| Formula | Symmetry | Case | Method | Remark | Calculated bandgap [eV] |
|---|---|---|---|---|---|
| BaGaAl | #187 | - | r2SCAN+D3(BJ)-ATM | - | 0.0 |
| In₂AlAs₂Sb | #119 | - | HISS+SOC | - | 0.9 |
| CaPtZn3 | Cmcm | (110) surface, 10.3 Å film | SOGGA | - | 0.0 |
| Pb5S3Se2 | I4/mmm | - | rev-vdW-DF2 | - | 0.3 |
| Zr₃Ti₃SiAs₂ | #189 | - | HSE | - | 0.0 |
| Y₂ZrRh₃ (10-10) | #164 | 16.3 Å film | HSE | - | 0.0 |
| La₃Ga₂Ge₄ (001) | #12 | 8.5 Å film | HISS | - | 0.0 |
| Cs₂SrSn₂Se₄ (010) | #12 | 8.5 Å film | PBEsol+D3 | doubtful: the cells may differ in a second way, such as a distortion that only some of them made, so their differences needn't come from the stated change | 1.2 |
| CaCuAl | - | film, in (100) orientation,, about 14 Å thick (on the ordered crystal's own axes), with Ag for the outermost Cu | HSE | - | 0.0 |
| La₂FeMoCu₂Al₁₀ | #5 | - | r²SCAN | - | 0.0 |
| Ni₇AgAu₄In₄ | #215 | - | HSE | - | 0.0 |
| LaAlTaNbO₈ | #3 | - | LDA | - | 3.5 |
| Ba₃IrC₃N₃ (0001) | #176 | 5.7 Å film | r²SCAN | - | 0.5 |
| VCo₃ | - | film, in (0001) orientation,, about 14 Å thick, with Fe for the outermost Co | PBEsol+DMFT | - | 0.0 |
| Zr₃NbTe₈ | #166 | two-dimensional structure, 2 layers | BEEF-vdW | - | 0.0 |
| monoclinic AlNbO₄ | - | - | WC | - | 3.5 |